Within SevenNet-l3i5 (machine-learned potential), perovskite-type Mn₄C is found to have an average volume per atom of 11 Å^3/atom.

Within r2SCAN, SrNiCuSi (space group R3m) is found to have a formation energy from the elements of -0.4 eV atom⁻¹.

Within HSE06, Pb4Sn3S6Se (space group Cm) (-1% uniaxial strain along [010]) is found to have a unit-cell parameter b of 4.145 Å, a ρ_calc of 6.550 g/cm^3 and a ⟨dNN⟩ of 2.797 Å.

Within HSE06, double perovskite strontium aluminum niobate (biaxial ε∥ = +0.75%, (111) plane) (remark: doubtful: the result may have an error that comes from the set-up or the analysis) is found to have an electron band mass of 0.90 mₑ.

MoHfCN (space group P3m1) (same cell size and shape as NbMoCN) was studied in r2SCAN, where its ⟨dNN⟩ equals 2.189 Å and its average distance from the Hf site to its 6 nearest neighbors equals 2.265 Å.

C₆H₅ClN₂ (space group P1̄) was studied in LDA (remark: doubtful), where its orientationally averaged effective hole mass (harmonic average) equals 3.146 mₑ.

Within PET-MAD-S 1.6 (machine-learned potential), Zn₂CdMgTe₄ (space group Amm2) is found to have a bulk modulus K of 42 GPa.

C₈H₆Te₂ (space group P2₁/c) was studied in rVV10, where its bulk modulus K equals 13 GPa.